Simulation summary

Calculations on a neutral O atom on C's site in hydrogen-terminated 4H-SiC(000-1) surface (0.98 nm² supercell) with r²SCAN+rVV10 (remark: this method missed its lab check; includes a rearrangement of the surface) yield a segregation energy from the fifth atomic layer to the third atomic layer (negative if favourable) of 0.11 eV.
Calculations on a neutral S atom on C's site in hydrogen-terminated 4H-SiC(000-1) surface (0.98 nm² supercell) with HSE06-D3(BJ)//r²SCAN+rVV10 (remark: r2SCAN+rVV10 missed its lab check; includes a rearrangement of the surface) yield a segregation energy from the fifth atomic layer to the third atomic layer (negative if favourable) of -0.26 eV.